Calculated properties

crystal & symmetry & system & method & log₁₀ of the fluorine self-diffusion coefficient (or its upper limit) from molecular dynamics with a DFT-corrected interatomic potential at 800 K with 2% of F sites vacant [cm²/s] & log₁₀ F-ion conductivity (or upper bound) at 800 K with 2% F vacancies from MD with a DFT-corrected potential [S/cm] & F diffusion activation energy E_a (2% of F sites vacant, MD with a DFT-corrected MLIP) [eV] \\
\hline
Rb2SrPbF6 & P21/c & element: F, temperature: 800, vacancies: 2 & PET-MAD corrected by r²SCAN+U, by classical dynamics & -6.12 & -1.64 & 0.41 \\